SOGGA predicts that tetragonal MoSrCO2 (P4/mmm) has a volume of 12.7 Å^3/atom.
DFT-PBEsol gives monoclinic Ga2AlIn5PAs7 (Pm) (under biaxial strain of -4.5% in the (100) plane) a volume of 24.4 Å^3/atom.